Q: What does r2SCAN meta-GGA give for BaZrPd2Sb2 (P-3m1)?
A: The energy of formation is -0.98 eV per atom.

Q: What does r²SCAN+D3(BJ) give for a 2D slab of monoclinic TiSn2TaS8 (P2/m) (1L)?
A: The energy of formation is -0.88 eV per atom.